First-principles data

When B substituting for Si at the coincidence interface of Si-terminated CoSi2(111) with N-terminated wurtzite AlN(000-1) (most stable site, one solute atom per 1.10 nm², matched at 9:13 surface cells, rotated by 13.9°, AlN strained by 0.7% and 0.7%) is calculated with DFT (r2SCAN) (remark: an idealized interface, with no sites tried inside the AlN), the distance between the boron solute and its closest nitrogen neighbor is 1.42 Å, the distance between the boron solute and its closest cobalt neighbor is 1.81 Å, the Bader partial charge of the B impurity atom is 0.53 e and the B solute Voronoi volume is 11.9 Å³.